Simulation summary

- Ba₂YZrO₆ in C2/m, +1.5% biaxial strain parallel to (010): DFT (LDA) near-Fermi-level density of states (DOS, window half-width ≈ 0.2 eV) 1.012 states/eV per atom